According to ωB97M-V//PBE0-D3(BJ), the gas-phase reaction SiH2Cl2 → SiHCl + HCl (remark: this method missed its lab check on main-group barriers) has an activation enthalpy at 298 K (one step) of 295.3 kJ/mol.

At the rev-vdW-DF2 level, SiH2Cl2 adsorbed on Mo(321) (remark: some starts fell apart, so it may be short-lived) shows a zero-point energy change on adsorption of -0.01 eV, a net Bader charge on the adsorbate of -0.12 e, a work function change on adsorption (one adsorbate per 1.11 nm²) of -0.68 eV and a highest harmonic wavenumber of the adsorbate of 2181 cm-1.

At the r2SCAN on r2SCAN+rVV10 geometries level, a C atom (in C8H10O2Ru; bonded to 2 H, C and Ru; one of 2 alike) of the adsorbed product of the step Ru(dmbd)(CO)3 → Ru(dmbd)(CO)2* + CO (dmbd = 2,3-dimethylbutadiene) on hydroxylated (0001) surface of α-Al2O3 with a bridging OH density of 15.3 nm⁻² (surface concentration Γ = 0.73 nm⁻²) (remark: the product may have lower forms) shows a Bader charge of C (ground state) of -0.17 e, a Bader charge of C (with the core hole, counting its charge) of -1.20 e and an adsorbate's gain of Bader electrons with the core hole (which overstates the charge transfer) of 0.12.

According to ωB97X-D3(BJ), gaseous Bi(SH)2⁺ (singlet, cation of: bis(sulfanyl)bismuth) has a zero-point energy of 0.532 eV, a lowest harmonic wavenumber of 120 cm-1 and a highest harmonic wavenumber of 2728 cm-1.